Simulation summary

rev-vdW-DF2 run on CrGe [P213, no. 198], +1.5% biaxial strain in the (001) plane, other dimensions held finished: magnetization M = 0.52 μB/atom
BLYP run on LaNi2Ga5 [Immm, no. 71] finished: average volume per atom = 18.6 Å³ per atom